First-principles data

GaN (hexagonal, P63mc) with 2.78% Zn occupancy on the Ga site (1.2×10²¹ cm⁻³), periodically repeated neutral dopants, lattice constants fixed at the undoped r2SCAN values, no SOC by r2SCAN (remark: the same calculation in HSE06 missed its lab check) => rise of the absorption edge (undoped host with as many holes in rigid bands) 0.284 eV, optical effective mass (undoped host with as many holes in rigid bands) 1.45 m_e, unscreened plasma energy (undoped host with as many holes in rigid bands) 1.08 eV
Cu [Fm-3m], under (110)[1-10] shear, all other stress components relaxed by r2SCAN => volume change (at 1.4% shear strain) 0.0 %, volume change (at 3.5% shear strain) 0.0 %, volume change (at 7% shear strain) 0.1 %, volume change (at 10.5% shear strain) 0.2 %, volume change (at 12.2% shear strain) 0.2 %, volume change (at 14% shear strain) 0.3 %